Calculated properties

| Compound | Space group | Case | Theory | Remark | Result | observed |
|---|---|---|---|---|---|---|
| surface reaction BBB_ads → B2_ads + B_ads on Al3Sc(111), Al/Sc termination | - | - | optB88-vdW//rev-vdW-DF2 | not checked against measurements; the surface itself rearranges; an adsorbed atom has sunk below the surface | reaction energy at infinite separation of the adsorbed species -0.81 eV | - |
| association complex formed by TaF5 and SiH2I2 in the gas phase before they exchange ligands to yield TaF4I and SiH2FI | - | singlet spin state | ωB97X-D3(BJ) | - | length of the Ta–F bond that is cleaved in the reaction 1.90 Å; Mayer bond order of the Ta–F bond broken in the reaction 0.94; length of the Si–I bond that is cleaved in the reaction 2.46 Å; Mayer bond order of the Si–I bond broken in the reaction 1.00; r(Ta–I) for the bond made in the reaction 3.00 Å; Mayer bond index of the Ta-I bond that the reaction creates 0.35 | - |
| dissociative electron attachment to gas-phase BO2 yielding O⁻ and BO | - | - | CCSD(T)//ωB97X-D3(BJ) | not checked against measurements | reaction threshold energy from thermochemistry at 0 K 4.03 eV | - |
| the reaction Ni(CH3)Cl* + H* → NiCl* + CH4* on Al/Ni-terminated NiAl(110) | - | - | harmonic transition-state theory on r2SCAN+rVV10//rev-vdW-DF2 | the same calculation in rev-vdW-DF2 missed its lab check on barriers; the saddle is only one stage's, and another may be higher; DFT didn't follow the whole path | log10 k_fwd (s⁻¹ per site, unit coverages) at 200 °C 7.5; log10 k_fwd (s⁻¹ per site, unit coverages) at 300 °C 8.4; log10 k_fwd (s⁻¹ per site, unit coverages) at 400 °C 9.1; log10 of the reverse rate constant in s⁻¹ at 300 °C, per site at unit coverages 7.2 | - |
| Si_Al substitutional defect at the Al3Sc(111)/Ru(0001) coincidence-lattice interface | - | Γ = 1/0.87 atoms/nm², 3:13 interface supercell, twisted by 16.1°, Ru lattice strained 2.7% and 2.7% | DFT-r2SCAN | not checked against measurements; an idealized interface, with no sites tried inside the Ru; the conductor would break within itself first | free-surface segregation energy from a substitutional site in bulk Al3Sc (negative if bound), solute on the Al3Sc fracture surface -0.56 eV | - |
| WF4(AsH3) + O⁺ dissociation channel of isolated WOF4(AsH3)⁺ | - | - | ωB97M-V//ωB97X-D3(BJ) | not checked against measurements | dissociation energy at 0 K 11.05 eV | - |
| additional NH on Mo(110) already covered with 7.1 NH/nm² | - | slab area 1.12 × 10⁻¹⁴ cm² per cell | r2SCAN+rVV10//rev-vdW-DF2 | the same calculation in rev-vdW-DF2 missed its lab check on clean surfaces; the layer rearranges into a higher form than its reference, and a lower one may exist; the layer has a lower arrangement that the search missed; the search may have missed a lower arrangement of the layer | formation energy relative to NH3(g) and H2(g) -1.04 eV; weakening of adsorption relative to the clean surface (positive if weaker) 0.47 eV | - |
| the Σ9 (771)/(-5-57)[1-10] asymmetric tilt grain boundary in rock-salt TiN | - | - | r2SCAN + Landauer transport | this method missed its lab check on pure metals' clean boundaries; a lower structure may exist; may not be converged | area-normalized resistance 1.40 fΩ m²; mean electron reflection probability for incidence from the (771) grain 63.6 %; mean electron reflection probability for incidence from the (-5-57) grain 64.9 %; Landauer conductance per unit cross-sectional area 0.4601 ×10¹⁵ S/m² | - |
| cyclo[C(CH2CH3)CH2CH2CH2CH2] adsorbate on IrSi(011) with Si termination (axes b < a < c) | - | - | rev-vdW-DF2 | - | nearest-neighbour C_ads–Si_surf distance 1.96 Å; longest C-C bond length in the adsorbate 1.57 Å | - |
| pyridine adsorbed on W(110), with half a layer of O in threefold hollows (2×1) | - | associative (non-dissociative) adsorption at 0.88 nm⁻² | vdW-DF2 | not checked against measurements | electronic adsorption energy ΔE_ads, exothermic negative -0.90 eV | - |
| (101) face of alpha-cristobalite SiO2 carrying 4.9 hydroxyls per square nanometre as single silanols | - | O atom (bonded to C and Al; accepting an H bond from O; one of 2 alike) of intact adsorbed Al(OiPr)3, surface concentration Γ = 0.61 nm⁻² | PBEsol ΔSCF on r2SCAN+rVV10 geometries | not checked against measurements | core-level O 1s binding-energy shift (relative to O bonded to C and Al in gaseous Al(OiPr)3) -0.41 eV | - |
| sapphire (Al2O3) | - | aluminum-site chromium (Cr_{Al}), under the most favourable growth conditions for the dopant, Δμ_Cr = 0 eV and Δμ_Al = -2.13 eV relative to the elemental phases | r2SCAN with HSE06 band edges | not checked against measurements | defect formation energy ΔH_D,q (q = +2, E_F = E_V) -2.56 eV; defect formation energy ΔH_D,q (q = +1, E_F = E_V) -1.70 eV; defect formation energy ΔH_D,q (q = 0, E_F = E_V) 0.27 eV; defect formation energy ΔH_D,q (q = -1, E_F = E_V) 6.65 eV; defect formation energy ΔH_D,q (q = -2, E_F = E_V) 14.50 eV; E_form (E_F at midgap) 0.27 eV | - |
| electron-impact ion-pair formation from gas-phase RuH(PF3)4 yielding RuH(PF3)3⁺ and PF3⁻ | - | - | ωB97M-V//ωB97X-D3(BJ) | not checked against measurements | reaction threshold energy from thermochemistry at 0 K 9.31 eV | - |
| elementary step Al(C2H5)3Cl* + RuCl3* → Al(C2H5)2Cl* + Ru(C2H5)Cl3* on Al-terminated RuAl(100) | - | - | r2SCAN+rVV10//rev-vdW-DF2 | the same calculation in rev-vdW-DF2 missed its lab check; a pose with a barely broken bond is lower; a bond is so stretched that an adsorbate may be little more than its pieces; close to its periodic image, so may depend on the cell's size; the barrier may be far too high, as the path may not begin at the reactant's lowest pose; only an estimate, as no saddle converged | energy barrier measured from the isolated adsorbed reactants 0.78 eV | - |
| BH2OC(CH3)(CHC(CH3)(O)) on Ru(10-15) | - | - | r2SCAN+rVV10//rev-vdW-DF2 | the same calculation in rev-vdW-DF2 missed its lab check | adsorbate binding energy (negative = attractive) -3.61 eV; E_form using BH3, H2O, CH4 and H2 gases as references 0.64 eV | - |
| HfO2 in the tetragonal P42/nmc structure with Sc replacing 6.25% of the cations and F replacing 3.12% of the anions | - | fully relaxed, single Hf30Sc2O62F2 SQS | r2SCAN+rVV10 | not checked against measurements | Hill bulk modulus, B_H 186 GPa; Hill shear modulus, G_H 51 GPa | - |
| Si in place of one Cu atom 5.4 Å below the Cu(100) surface | - | - | rev-vdW-DF2 | this method missed its lab check on pure metals | ΔE_sub (Si from Si(s), Cu to Cu(s)) -0.27 eV | - |
| 6.25 cat.% La-doped monoclinic (P21/c) ZrO2 with charge-compensating vacancies on 1.56% of the oxygen sites and the dopants filling consecutive cation planes perpendicular to the c axis of the polar phase | - | fully relaxed Zr30La2O63 supercell | DFT (LDA) | - | ε_r^S (static, mean) 19.9; minimum principal static dielectric constant (clamped, constant strain) 16.6; intermediate principal value of the clamped static dielectric tensor 20.7; largest eigenvalue of the static dielectric tensor at fixed strain 22.5 | - |
| boron substituting for a threefold-coordinated silicon atom bonded to three nitrogen atoms close to the interface of SiO2 on Si3N4 | - | at a depth of 2.0 Å in amorphous Si3N4 from interface 1 | HISS | one site in one model; not checked against measurements | passivation reaction energy (negative if exothermic) exchanging atoms with α-rhombohedral B and Si (Fermi level at mid-gap of amorphous Si3N4) -1.14 eV | - |
| Ca1 Rh1 Sn2 | Cmcm | r2SCAN-relaxed structure, a < c < b | HSE06 + Boltzmann transport with a constant mean free path | the same calculation in r2SCAN missed its lab check; a component's sign depends on the scattering that is assumed | ordinary R_H at 295 K (H ∥ a, low-field limit, negative if electron-like) 0.324 ×10⁻¹⁰ m³/C; ordinary low-field Hall coefficient R_H for B ∥ b at 295 K (negative for electrons) 6.07 ×10⁻¹⁰ m³/C; initial slope dρ_H/dB of the ordinary Hall resistivity at 295 K for B ∥ c (negative if electron-like) 2.52 ×10⁻¹⁰ m³/C; low-field ordinary Hall constant at 295 K, averaged over field directions (positive if hole-like) 2.97 ×10⁻¹⁰ m³/C | - |
| tetragonal perovskite BaTiO3 | - | barium-site cobalt (Co_{Ba}) | DFT-HSE06 | the perfect host is probably unstable at 0 K; this method missed its lab check | lowest stable defect charge state 0.00 e | - |
| wurtzite GaN in which Ca replaces 6.25% of the cations and 2.08% of the N sites are left vacant for charge compensation | - | cell and ions relaxed to zero stress, one Ga45Ca3N47 SQS cell, single ferroelectric domain | DFT (LDA) | not checked against measurements | piezoelectric tensor element e33 1.11 C/m²; piezoelectric tensor element e31 -0.42 C/m²; piezoelectric tensor element e15 -0.33 C/m²; e31,f piezoelectric coefficient of a substrate-clamped film -0.74 C/m² | - |
| amorphous indium gallium oxide (In:Ga = 1:1 in atomic ratio) with interstitial hydrogen | - | sample average, E_F set to the CBM, μ = ½E(H2) | DD-PBE0 | a learned potential made the glass; the activation energy is too high, to judge by measurements | sum of the lowest formation energy and the long-range migration barrier, charge +1 0.76 eV | - |
| the aqueous conversion of [Hf(C2O4)(OH)4]²⁻ (distorted octahedral, singlet, ligand bound by 2 carboxyl O) to [Hf(C2O4)(OH)4(H2O)]²⁻ (pentagonal bipyramidal, singlet, ligand bound by 2 carboxyl O) | - | balanced by liquid water; ligand, in any protonation state: oxalate | r2SCAN-D4/SMD//B3LYP-D4 with no outer waters | not checked against measurements | ΔG°(25 °C) 23.3 kJ/mol | - |
| uncovered Mo(110) compared with a NH2/NH3 (3:1)-terminated AlN(0001) surface, one group per top Al atom | - | initial uptake of MoO2Cl2 after the inhibitor aniline (100 Pa; a layer with a one-molecule gap in each cell wherever it stays), gas-phase precursor at a pressure of 10 Pa | transition-state theory on rev-vdW-DF2//r2SCAN+rVV10 (no better than guessing on published processes) | this method missed its lab check on sticking probabilities; first steps on ideal surfaces, not a film's selectivity; the limits are for a further step that takes 1 s or no time; this approach missed its lab check on selectivity; uptake on AlN is rough; uptake on Mo(110) may be too high | lower limit of log10 of the uptake-rate ratio Mo(110)/AlN at 250 °C 3.9; lower limit of log10 of the uptake-rate ratio Mo(110)/AlN at 400 °C 4.4; lower limit of log10 of the uptake-rate ratio Mo(110)/AlN at 550 °C 4.6; upper bound for the uptake rate on Mo(110) relative to that on AlN, as log10, at 250 °C 7.1; upper bound for the uptake rate on Mo(110) relative to that on AlN, as log10, at 400 °C 6.8; upper bound for the uptake rate on Mo(110) relative to that on AlN, as log10, at 550 °C 6.6 | - |
| a-In–Ga–Zn–O with cation ratio In:Ga:Zn = 1:2:1 | - | O atom (bonded to 2 In and 1 Ga; 3.17 Å from the defect) at an O vacancy (charge 0; the missing O was bonded to 1 In, 2 Ga and 1 Zn; nearest metals Ga at 1.6 Å, In at 1.7 Å, Ga at 2.5 Å, Zn at 2.6 Å and In at 3.8 Å) | DFT-r2SCAN | not checked against measurements; a learned potential made the glass; with the core hole its sign may differ | initial-state O 1s core-level binding energy shift relative to the O average in the defect-free film -0.39 eV; O 1s binding energy shift in the initial-state approximation, relative to the same atom without the defect -0.06 eV | - |
| gas-phase dissociation SiCl2(NMe2) → SiCl2 + NMe2 | - | - | ωB97M-V//ωB97X-D3(BJ) | not checked against measurements | bond dissociation energy at 0 K 2.11 eV | - |
| Pt | Fm-3m | F migration by the interstitial mechanism, under 1 bar each of HF and H2, as if the solution stayed dilute and no compound formed | r2SCAN + harmonic transition-state theory | not checked against measurements; run without spin, though r2SCAN would give the crystal moments | base-10 logarithm of the permeability in atoms per meter per second at 100 °C -59.6; base-10 logarithm of the permeability in atoms per meter per second at 400 °C -24.9; base-10 logarithm of the permeability in atoms per meter per second at 800 °C -8.7 | - |
| Li3Tl | Fm-3m | - | DFT-PBEsol | - | cell parameter a 6.588 Å | a = 6.671 Å (Fe3Al type (D0_3)) |
| beta-Ga2O3 | C2/m | gallium-site tin (Sn_{Ga}), +1 charge state, on the gallium site with 6 oxygen neighbors between 1.94 and 2.07 Å | DFT-r2SCAN | - | mean Bader charge on 3 O atoms at 2.0 Å from the defect centre -1.29 e; mean Bader charge on 3 O atoms at 2.1 Å from the defect centre -1.31 e; mean Bader charge on 2 Ga atoms at 3.1 Å from the defect centre 2.00 e; mean Bader charge on 2 Ga atoms at 3.2 Å from the defect centre 2.00 e; mean Bader charge on 4 Ga atoms at 3.4 Å from the defect centre 1.92 e; Bader charge of one O atom 3.4 Å from the defect center -1.30 e | - |
| amorphous InGaZnO4 (cooled at 270 K/ps) | - | O atom (bonded to 2 In and 2 Ga at 1.92 to 2.38 Å), defect-free, quenched sample 5 | HSE06 on r2SCAN geometries | such values missed their lab check; a learned potential made the glass | ¹⁷O quadrupolar coupling constant C_Q -2.42 MHz | - |
| (2×1) Si(100) with one hydrogen atom chemisorbed on each atom of the surface dimers | - | etch step (*O)(*Si)(*SiH)SiF + HF(g) → (*Si)(*SiH)SiF2···*OH (HF adding across the Si-O back bond; O inserted in one of its back bonds), simulation box with 1.18 nm² in-plane area | HSE06-D3(BJ)//r2SCAN+rVV10 with a CCSD(T) cluster correction | not checked against measurements | E_ads = E(surface + reactant) − E(surface) − E(reactant) -0.33 eV; reaction energy from separated reactants to product 0.59 eV | - |